formula & space group & method & result \\
\hline
SrCa2CdO4 & Cmmm & r²SCAN & shear modulus μ 61 GPa; E-modulus 156 GPa \\
B2 Ba1 S4 & Cc & r²SCAN & BTE-calculated LTC along the a axis at room temperature using r2SCAN 1.38 W/(m K); lattice contribution to the thermal conductivity along b at room temperature (Boltzmann transport, r2SCAN meta-GGA) 0.83 W/(m K); lattice thermal conductivity along the c axis at room temperature (BTE, r2SCAN) 2.61 W/(m K); mean free path above which phonons carry half of the heat at room temperature (Boltzmann transport, r²SCAN) 13.5 nm; directionally averaged lattice thermal conductivity κl at room temperature for a monoisotopic composition (Peierls–Boltzmann equation, r2SCAN) 1.55 W/(m K); proportion of heat-carrying phonon scattering due to four-phonon interactions in an r2SCAN BTE calculation at room temperature 12.7 % \\